With r2SCAN, by a search for non-collinear orders, we obtain for B20-type MnGe a net moment with spins free to turn of 0.00 μB per formula unit.